compound	symmetry	system	method	electronic density of states near the Fermi level (within about 0.4 eV) [states/eV per atom]
BaAu2GaGe	I-4m2	-	PBEsol+D3	0.476
ZrIrPdAl	F-43m, #216	neutral Al vacancy, supercell of 32 atoms	r²SCAN-L	0.552
Zr5Pb3Te	P63/mcm, #193	-	HSE03	0.407
Ir3Ni	Pmmm	-	r2SCAN	1.101